Computed values

compound, symmetry, case, theory, remark, volume [Å³/atom]
Nb-Mo-Pd compound Nb₆MoPd, No. 139, -, GGA-PBEsol, -, 17
niobium nickel silicide (NbNiSi₃), No. 65, -, HISS, -, 14
lutetium bismuth oxide (LuBiO₄), No. 88, -, r2SCAN meta-GGA, -, 13
Pd-Au-Al compound PdAuAl₂, No. 123, -, r2SCAN meta-GGA, -, 15
ordered CdS₀.₂₅Se₀.₂₅Te₀.₅, No. 12, -, vdW-DF2, -, 29
WTlOCl₄, No. 12, -, rev-vdW-DF2, "doubtful: the cells may be in different spin or electronic states, so their differences needn't come from the stated change", 23
In-Sc-Bi compound InScBi, No. 129, -, DFT-LDA, -, 25
Fe-In-Sn-Pb compound Fe₆In₂SnPb₃, No. 44, P = 9 GPa, SevenNet-0 (machine-learned potential), not the ground state, 18